{"compound": "AuGaSe2", "space_group": "P42/m", "system": "iodine at the selenium position, 1 out of 16", "method": "HSE06", "calculated widest DOS gap near the Fermi level EF [eV]": 2.420, "calculated highest occupied to lowest unoccupied eigenvalue gap [eV]": 0.570, "total spin moment ms of the cell [μB]": 1, "largest single-site spin moment (m_max) [μB]": 0.147}
{"compound": "rutile HfO2", "space_group": "P42/mnm", "experimental value": "HfO2 (phase not stated): band gap 5.8 eV", "method": "LAK", "calculated widest DOS gap near the Fermi level EF [eV]": 4.672, "calculated highest occupied to lowest unoccupied eigenvalue gap [eV]": 4.672}
{"compound": "SrGa2O4", "space_group": "I-42d", "system": "neutral strontium monovacancy, 28-atom simulation cell", "experimental value": "undoped SrGa2O4 (phase not stated): optical gap 4.7 eV (optical absorption)", "method": "HSE06", "remark": "doubtful: the run may have ended in a false, metastable or unconverged electronic or spin state", "calculated widest DOS gap near the Fermi level EF [eV]": 3.650, "calculated highest occupied to lowest unoccupied eigenvalue gap [eV]": 0.000}
{"compound": "CsGaSe2", "space_group": "C2/c", "system": "neutral selenium monovacancy, 32-atom simulation cell", "method": "HSE06", "calculated widest DOS gap near the Fermi level EF [eV]": 2.741, "calculated highest occupied to lowest unoccupied eigenvalue gap [eV]": 2.741}
{"compound": "Tl2MnGeCl6", "space_group": "R-3", "system": "neutral chlorine interstitial, 30-atom simulation cell", "method": "M06-SX", "remark": "not the ground state", "calculated widest DOS gap near the Fermi level EF [eV]": 3.005, "calculated highest occupied to lowest unoccupied eigenvalue gap [eV]": 0.000, "total spin moment ms of the cell [μB]": 14, "largest single-site spin moment (m_max) [μB]": 4.584}
{"compound": "CdAlBiTe", "space_group": "R3m", "system": "selenium at the tellurium position, 1 out of 7", "method": "HSE06", "calculated widest DOS gap near the Fermi level EF [eV]": 0.588, "calculated highest occupied to lowest unoccupied eigenvalue gap [eV]": 0.588}
{"compound": "Ga2AlB3As6", "space_group": "Cm", "system": "neutral boron monovacancy (site 3 of 3), 48-atom simulation cell", "method": "PBEsol+D3(BJ)", "calculated widest DOS gap near the Fermi level EF [eV]": 0.263, "calculated highest occupied to lowest unoccupied eigenvalue gap [eV]": 0.000}
{"compound": "Y2I3", "space_group": "C2/m", "system": "neutral I vacancy (site 3 of 3), 30-atom cell", "method": "HSEsol", "calculated widest DOS gap near the Fermi level EF [eV]": 0.931, "calculated highest occupied to lowest unoccupied eigenvalue gap [eV]": 0.931, "total spin moment ms of the cell [μB]": 1, "largest single-site spin moment (m_max) [μB]": 0.184}